Compound, Space group, Method, Mean Bader charge (C) [e], Mean Bader charge (H) [e], Mean Bader charge (B) [e], Mean Bader charge (O) [e], Mean Bader charge (N) [e]
C24H12B2N4O4, "P-1, #2", r2SCAN+rVV10, 0.26, 0.09, 1.54, -1.36, -1.23